DFT results

- Hg3O4S in P1, No. 1, spin polarisation off: DFT-r2SCAN formation energy from the elements -0.89 eV/atom
- BiF6K in P4_2/mcm, No. 132: DFT-r2SCAN magnetic moment per atom 0.00 μB/atom